Calculated properties

With r²SCAN+rVV10, we obtain for the neutral In vacancy in monoclinic In$_8$Te$_{12}$S$_3$ in C2/c, #15 (In-rich) an energy of formation of 2.6 eV.
With r2SCAN, we obtain for the neutral N vacancy in triclinic CrZr$_{31}$O$_{15}$N$_{33}$ in P1, #1 (N-rich) an energy of formation of 0.6 eV.